{"compound": "Al2SeS", "space_group": "P-6m2", "system": "P-6m2 order with 0% unlike pairs", "method": "r2SCAN+D3(BJ)", "energy relative to the P-6m2 order with 33% unlike pairs [meV/atom]": -0.104}
{"compound": "hexagonal ordered GaSe0.5S0.5", "space_group": "#187", "system": "P-6m2 ordering, 0% unlike pairs", "method": "r²SCAN", "remark": "doubtful: it includes the strain energy of another functional's geometry", "energy relative to the P-6m2 order with 33% unlike pairs [meV/atom]": 0.082}